First-principles data

Task: estimate the transition-state theory on HSE06-D3(BJ)//r²SCAN+rVV10 result for the reaction N-H* + HfCp(OMe)3 → N-Hf(C5H5)(OMe)2* + MeOH (HfCp(OMe)3 = (cyclopentadienyl)trimethoxohafnium) on AlN(0001) with θ(NH2) = 0.75 and θ(NH3) = 0.25 per top-layer Al atom (1.00 nm² slab cell, gas phase at 10 Pa) (remark: r2SCAN+rVV10 missed its lab check on sticking probabilities; a lower path may exist; the polar slab has an unscreened field).
Answer: Arrhenius activation energy referenced to the adsorbed state at 250 °C 1.19 eV, base-10 logarithm of the unimolecular rate constant from the adsorbed state in s⁻¹ at 250 °C -0.3, log10 of the backward rate constant (s⁻¹) at 250 °C 6.2 and log10 of the reaction probability at 250 °C -14.1

Q: What does transition-state theory on ωB97M-V//r²SCAN+rVV10 give for the reaction Mo(CO)6 → Mo(CO)5* + CO at a full inhibitor layer of butyl(dimethylamino)dimethylsilane (bound by SiMe2(nBu)(NMe2) + H* → SiC6H15* + C2H7N; 2.7 per nm²), less one molecule per cell, on a-Al2O3 with a surface OH coverage of 7.2 per nm² (1.11 nm² slab cell, gas phase at 10 Pa) (remark: not checked against measurements; one patch of a glass that a learned potential made; the reference layer relaxed to a lower form; the slab has a lower form; with estimated vibrations)?
A: The Arrhenius activation energy referenced to the adsorbed state at 250 °C is 1.64 eV, the base-10 logarithm of the unimolecular rate constant from the adsorbed state in s⁻¹ at 250 °C is -3.5, the log10 of the backward rate constant (s⁻¹) at 250 °C is 2.2 and the log10 of the reaction probability at 250 °C is -16.1.

Task: estimate the transition-state theory on optB88-vdW//r²SCAN+rVV10 result for the reaction [C4H9S]* + AlCl3 → Cl* + [C4H9S]AlCl2 at a full inhibitor layer of butanethiol (bound by BuSH → C4H9S* + ½ H2; 6.1 per nm²) on clean Cu(111) (1.48 nm² slab cell, gas phase at 10 Pa) (remark: not checked against measurements; with estimated vibrations).
Answer: Arrhenius activation energy referenced to the adsorbed state at 250 °C 2.16 eV, base-10 logarithm of the unimolecular rate constant from the adsorbed state in s⁻¹ at 250 °C -8.1, log10 of the backward rate constant (s⁻¹) at 250 °C 11.8 and log10 of the reaction probability at 250 °C -20.2

Task: estimate the transition-state theory on ωB97M-V//r²SCAN+rVV10 result for the reaction O-H* + TaCl5 → O-TaCl4* + HCl at a full inhibitor layer of (dimethylamino)trimethylsilane (bound by SiMe3(NMe2) + H* → SiC3H9* + C2H7N; 2.8 per nm²), less one molecule per cell, on a-SiO2 with a surface OH coverage of 4.1 per nm² (1.45 nm² slab cell, gas phase at 10 Pa) (remark: not checked against measurements; one patch of a glass that a learned potential made; the slab has a lower form; with estimated vibrations).
Answer: Arrhenius activation energy referenced to the adsorbed state at 400 °C 0.94 eV, base-10 logarithm of the unimolecular rate constant from the adsorbed state in s⁻¹ at 400 °C 6.2, log10 of the backward rate constant (s⁻¹) at 400 °C 8.2, Arrhenius-form activation energy for release of the gaseous product from the surface at 400 °C 0.25 eV, log10 k in s⁻¹ for the product desorption step at 400 °C 12.3 and log10 of the reaction probability at 400 °C -4.2